Compound; Space group; System; Method; Remark; Result
amorphous phase of In-Ga-Zn-O with 2:1:2 cation stoichiometry; -; "O atom (neighbours Ga at 1.83 Å (which has 4 O), Zn at 1.97 Å (3 O), In at 2.13 Å (4 O); 2.75 Å from the defect) at an O vacancy (charge 0; the missing O was bonded to 2 In and 1 Zn; nearest metals In at 1.7 Å, In at 1.9 Å, Zn at 2.0 Å, Zn at 2.9 Å and Ga at 3.6 Å)"; r2SCAN with a full core hole; "such values missed their lab check; a learned potential made the glass"; "ΔE_onset (O K-edge XAS, relative to the same atom without the defect) -0.31 eV; shift in the center of gravity of the O K-edge absorption relative to the same atom without the defect -0.13 eV"
Si dangling bond (backed by three N) with the Si replaced by As, near the interface of Si3N4 on the polar faces of Al0.25Ga0.75N; -; Si3N4/Al0.25Ga0.75N interface #2 (N-polar, (000-1)), 5.1 Å on the amorphous Si3N4 side; HISS; "one site in one model; the same calculation in HSE06 missed its lab check"; "trap energy ET − EV for the 0/-1 transition, with respect to the Al0.25Ga0.75N valence band 3.52 eV; trap energy ET − EV for the -1/-2 transition, with respect to the Al0.25Ga0.75N valence band 4.13 eV"
monoclinic ZrO2; P2_1/c, monoclinic; Nb(Zr)-F(i) associate, charge -1, spin 1/2, about C1 symmetry, nucleus: Zr with 7 O at 2.04 to 2.30 Å, 3.8 Å from the atom with the most spin; HSE06; "hardly checked against measurements for such a metal; the isotropic part is numerically unsure by about 3 MHz; the isotropic part lacks core polarization"; "zirconium-91 principal hyperfine coupling (smallest in magnitude) -5.84 MHz; A(⁹¹Zr) principal value (middle in magnitude) -6.14 MHz; largest-magnitude principal value of the ⁹¹Zr hyperfine tensor -8.77 MHz"
a-Al3O3N; -; reaction Al-O + HBr → Al-Br + H-O of one molecule with one Al-O bond, at one 1.93 Å bond selected for low product energy, attacked Al coordinated by 5 O, leaving O by 3 Al, Al–O–Al angles of 113° and 124° to the breaking bond; PBE0-D3(BJ) on r2SCAN+rVV10 geometries; "the same calculation in r2SCAN+rVV10 missed its lab check on reaction energies; a learned potential made the glass; other bonds change too; the search is unsure in glasses with a metal; the molecule falls apart with no barrier"; reaction energy ΔE referenced to the isolated molecule and the bare glass, negative if favorable 0.32 eV
amorphous In2O3; -; "In atom (bonded to 6 O; 2.86 Å from the defect) at an O vacancy holding two H (charge +2; as one H on metal and a hydroxyl; the missing O was bonded to 3 In; nearest metals In at 2.2 Å, In at 2.3 Å, In at 2.4 Å, In at 3.2 Å and In at 3.2 Å)"; LAK on r2SCAN geometries; "such values missed their lab check, which had only other elements; a learned potential made the glass"; ¹¹⁵In quadrupole coupling C_Q (eQV_zz/h) 193 MHz
reaction Ru(acac)2(CO)2* → Ru(acac)2(CO)* + CO* on Al-terminated RuAl(100) precovered with 2.5 CH3 per nm²; -; 1.61 nm² cell, acac: acetylacetonate; optB88-vdW//rev-vdW-DF2; "the same calculation in rev-vdW-DF2 missed its lab check on clean surfaces' barriers; the clean surface was searched harder than the layer; it binds differently on the clean surface"; transition-state destabilisation relative to the clean surface, both energies referenced to the gas (positive = less stable) -1.55 eV
an As dangling bond (backed by two Ga and one Al) near the interface of Al2O3 on As-terminated GaAs(001); -; 1.0 Å into the GaAs from interface 2, the lower As-terminated (001) face of GaAs against Al2O3, total charge 0, reaction: As-H + H2O → As-OH + H2; HISS + transition-state theory with a kT/h prefactor; "one path at one site in one model; more than one step, with one saddle converged; not checked against measurements"; "log10 of the forward rate constant (s⁻¹) from the ZPE-corrected barrier at 125 °C -23.6; log10 of the forward rate constant (s⁻¹) from the ZPE-corrected barrier at 400 °C -8.4; log10 of the ZPE-corrected reverse rate constant in s⁻¹ at 125 °C -26.3; log10 of the ZPE-corrected reverse rate constant in s⁻¹ at 400 °C -10.1"
bare Ir(111) substrate; -; ordered monolayer of the alcohol C18H38O (R-OH → RO* + ½ H2, R = octadecyl), areal density 3.93 nm⁻², 1-molecule supercell; r2SCAN+rVV10 on rev-vdW-DF2 geometries; "this kind of calculation missed its lab check; such changes were mostly too negative"; work-function modification Δϕ due to the coating -1.22 eV
Pt2Si; I4/mmm; free-standing 1.22 nm thick (112) film, 6 atomic layers; r2SCAN; -; "optimized spacing between layers 1 and 2, counted from the top surface 1.975 Å; optimized spacing between layers 2 and 3, counted from the top surface 2.010 Å; optimized spacing between layers 3 and 4, counted from the top surface 2.022 Å"
O-site F dopant in amorphous InGaZnO (In/Ga/Zn = 1/1/2); -; site average; DD-PBE0; "a learned potential made the glass; not checked against measurements"; Fermi level, counted upwards from the conduction band minimum, at which the ion takes two electrons and parts into a neutral O vacancy and a distant ion (charge +1) -0.10 eV
Os; P6_3/mmc, hexagonal; shear plane (0001), shear direction [1-100], remaining stresses zero; RPBE; -; "τ_true at shear strain γ = 12.6% 22.2 GPa; τ_true at shear strain γ = 13.1% 22.1 GPa; τ_true at shear strain γ = 13.5% 21.8 GPa; τ_true at shear strain γ = 14% 21.2 GPa; τ_true at shear strain γ = 17.5% 10.0 GPa"
CH3CH2O adsorbate on the Rh(111) slab with a pre-existing adlayer of 1.9 Cp rings/nm²; -; slab area 1.57 × 10⁻¹⁴ cm² per cell; optB88-vdW//rev-vdW-DF2; "the same calculation in rev-vdW-DF2 missed its lab check on clean surfaces; the clean surface's cell may differ in width"; ΔE_ads relative to the clean surface (positive = weaker adsorption) 0.13 eV
monoclinic HfO2; -; In(Hf)-N(O) associate, charge +1, spin 1/2, on the O site with 3 Hf at a mean 2.08 Å, about C1 symmetry, nucleus: In with 6 O at 2.09 to 2.31 Å, part of the defect, 3.1 Å from the atom with the most spin; PBEsol on HSE06 geometries; -; "quadrupolar coupling constant CQ of ¹¹⁵In 180 MHz; site spin magnetisation (Voronoi-cell integration) 0.000 electrons"
TaN; Fm-3m; free-standing 0.43 nm diameter [100] nanowire, 6 atoms per repeat, as Ta3N3; PBEsol + non-self-consistent spin-orbit coupling on rescaled r2SCAN geometries; -; density of states at the Fermi level 0.865 states/(eV atom)
oxidative addition CoCl2(g) + CH3CH2I(g) → Co(C2H5)Cl2I(g); -; -; transition-state theory with Eckart tunneling on r2SCAN-D4//ωB97X-D3(BJ); "the same calculation in ωB97M-V missed its lab check on rates; needs a change of spin, so may be far slower; may be far slower at low pressure; backside and radical paths weren't searched"; "log10 of the high-pressure-limit rate constant (cm³ molecule⁻¹ s⁻¹) at 100 °C on the quartet surface -16.4; log10 of the high-pressure-limit rate constant (cm³ molecule⁻¹ s⁻¹) at 200 °C on the quartet surface -15.6; log10 of the high-pressure-limit rate constant (cm³ molecule⁻¹ s⁻¹) at 300 °C on the quartet surface -15.1; log10 of the high-pressure-limit rate constant (cm³ molecule⁻¹ s⁻¹) at 400 °C on the quartet surface -14.6"
otherwise H-saturated Si(110) surface; -; band of the umbrella of GeH3 bonded to Ge (2 modes per cell) at the reacting site after the step Ge2H6(g) → GeH3* + GeH3* (at two bonded surface atoms (bare Ge and bare Ge)), computational cell 1.3 nm² in area; PBEsol; "not checked against measurements; the product may have lower forms; rough, from few k-points"; IR band intensity per simulation cell (sum over both field directions parallel to the surface) 370 km/mol
ZrC; Fm-3m, cubic; F at a vacancy trap on the C sublattice, F at a site neighboring 6 Zr; PBEsol on rescaled r2SCAN geometries; not checked against measurements; "Eb of interstitial F to the vacancy (no ZPE, Eb > 0 for attraction) 3.90 eV; energy released when the vacancy captures an interstitial F atom (positive if exothermic, with r²SCAN zero-point correction) 3.91 eV"
α-cristobalite SiO2(101) with 4.9 single silanols per nm²; -; "reaction O-GaEt2* + O → O-GaEt(CH2CH2)* + OH (hydrogen abstraction by a radical; following O-H* + GaEt3 → O-GaEt2* + C2H6; the grafted Ga is bonded to one O and one OH of the surface), 1.63 nm² cell"; r2SCAN+rVV10; -; μ_after − μ_before for the surface in this step (per cell, outward component, without any gaseous product) -0.01 e Å
rutile SnO2; P4_2/mnm, tetragonal; As(O) defect, 1E20 defects/cm3 of charge +3, As shifted off its lattice site (interstitial-like, adjacent vacancy), phonon scattering by carriers not included; HSE06 (partly with r2SCAN force constants) + T-matrix and Boltzmann transport; "the same calculation in r2SCAN missed its lab check on dopants that give free carriers; the defect's scattering is probably a little low"; "lattice thermal conductivity perpendicular to the c axis at 300 K 18.9 W m⁻¹ K⁻¹; c-axis lattice thermal conductivity κL at 300 K 28.2 W m⁻¹ K⁻¹"
Br-adsorbed InP(110) (θ = 16.3 Br/nm², initially adsorbate-free surface); -; removal of one surface atom as InBr3(g), periodic surface cell, 1.47 nm² in area; r2SCAN+rVV10; "not checked against measurements; a lower structure may exist; a rebuilt layer, which a real surface needn't reach; an upper bound"; E_rem, lowest value among the sites found, any ligands sourced from the surface 1.29 eV
Dy2O3; Ia-3, cubic; Br(O) defect; HSE06; "a lower state may be missing; this method missed its lab check on levels"; 300 K emission peak width (FWHM) for capture of a VBM hole by the 0 charge state 0.62 eV
NH2NH adsorbed on Mo(321) with a precoverage of 3.0 (CH3)3CN nm⁻²; -; slab area 1.67 × 10⁻¹⁴ cm² per cell; r2SCAN+rVV10//rev-vdW-DF2; "the same calculation in rev-vdW-DF2 missed its lab check on clean surfaces; the layer rearranges into a lower form than its reference; the search may have missed a lower arrangement of the layer; the clean surface's cell may differ in width"; ΔE_ads relative to the clean surface (positive = weaker adsorption) 0.40 eV
amorphous Ga2O3; -; "O atom (bonded to 3 Ga; 3.41 Å from the defect) at an O vacancy holding one H (charge -1; as H on metal; the missing O was bonded to 3 Ga; nearest metals Ga at 1.4 Å, Ga at 1.5 Å, Ga at 2.6 Å, Ga at 2.8 Å and Ga at 3.4 Å)"; HSE06 on r2SCAN geometries; "such values missed their lab check; a learned potential made the glass; the structure isn't a minimum in HSE06; metals trap two of the electrons"; ¹⁷O quadrupole coupling constant (C_Q) 6.23 MHz
bare Nb(110) substrate; -; ordered monolayer of the phosphonic acid C18H39O3P (R-PO(OH)2 → RPO3H* + ½ H2, R = octadecyl), areal density 3.72 nm⁻², 2-molecule supercell; rev-vdW-DF2; not checked against measurements; "reaction energy per molecule relative to the uncoated surface and gas-phase molecules (negative = favorable) -4.59 eV; reaction energy per unit area relative to the uncoated surface and gas-phase molecules (negative = favorable) -17.1 eV/nm²; bare-substrate work function 4.69 eV"
Pd2Al3; P-3m1; D513 structure, in shear on (10-11) along [-12-10], other stresses relaxed; r2SCAN; "not checked against measurements; the indices depend on the axes' setting, which may be turned 180° about c from the usual one; in r2SCAN an instability sets in before the peak"; engineering shear strain γm corresponding to the stress maximum 25.7 %
intermediate in the aqueous cleavage of the Si-O bond of Si(OSiH3)(OH)2-OSiH3 (a cluster model of SiO2) by acid hydrolysis with H3O⁺; -; "no further explicit waters, etchant at 1 mol/L, associative path; at this point: adduct"; ωB97M-V/SMD//B3LYP-D4; -; "Wiberg bond index (WBI) for the Si-O bond to the departing group 0.38; q_IAO(central Si) 1.92 e; IAO charge on the leaving O -0.80 e"
reaction NiCp2(g) + 25 O3(g) → Ni(s) + 10 CO2(g) + 25 O2(g) + 5 H2O(g); -; -; RPBE//rev-vdW-DF2; this method missed its lab check, putting depositions too far uphill; "ΔE_elec of reaction -89.79 eV; free energy change of the reaction at 200 °C, 1 bar of each gas -98.84 eV; free energy change of the reaction at 300 °C, 1 bar of each gas -100.84 eV; free energy change of the reaction at 400 °C, 1 bar of each gas -102.78 eV"
one CO molecule on free-standing monolayer 1H-MoS2 with a vacancy of one Mo and all its six S neighbours; -; chemisorbed; r2SCAN+rVV10; one such state, which may not be the lowest; computed band gap at Γ for a periodic sheet of 74 atoms 0.43 eV
amorphous phase of In-Ga-Zn-O with 5:1:6 cation stoichiometry; -; "In atom (with a share of the trapped electrons; neighbours O at 2.18, 2.18, 2.20, 2.20 and 2.47 Å; nearest metal In at 2.89 Å; 1.91 Å from the defect) at an O vacancy (charge 0; the missing O was bonded to 2 In and 2 Zn; nearest metals In at 1.6 Å, In at 1.9 Å, Zn at 2.3 Å, Zn at 2.7 Å and Zn at 2.9 Å)"; r2SCAN ΔSCF; "not checked against measurements; a learned potential made the glass"; In 3d chemical shift in binding energy, referenced to the average of all In sites in the defect-free film -0.11 eV
a-InGaZnO4 (6.9 OH/nm²); -; "C atom (bonded to 3 H and N; one of 6 alike) of intact adsorbed Ga(NMe2)3, coverage 0.86 × 10¹⁴ cm⁻²"; r2SCAN ΔSCF on r2SCAN+rVV10 geometries; "its lab check passed, but had no case like this; one small patch, and a learned potential made the glass; the surface is metastable, as it has a lower form; a bond of the surface opens"; binding energy Eb of the carbon 1s level with respect to the vacuum level of the surface without adsorbates (calibrated to one measured line) 290.68 eV
clean NiAl(110) surface; -; ordered monolayer of the amine C4H11N (R-NH2 → RNH2*, R = butyl), areal density 3.46 nm⁻², 2-molecule supercell; rev-vdW-DF2; not checked against measurements; "reaction energy per molecule relative to the uncoated surface and gas-phase molecules (negative = favorable) -1.13 eV; reaction energy per unit area relative to the uncoated surface and gas-phase molecules (negative = favorable) -3.9 eV/nm²; bare-substrate work function 4.91 eV"
MFM capacitor at V = 0 (film: Pca21 Hf0.5Zr0.5O2 (001), both electrodes: TiN (111) with Ti termination); -; 8 cation planes thick, ordered alloy, rock-salt TiN strained to fit the film, single domain, polarization counted from cubic fluorite, with Ga in place of all the outermost cations and 1/2 O removed for each outermost cation at its top interface, polarized away from the top interface; PBEsol on r2SCAN+rVV10 geometries; "not checked against measurements; an interface reacted; the film became distorted at an interface"; Ez in the film (+z along the out-of-plane polarization) -9.5 MV/cm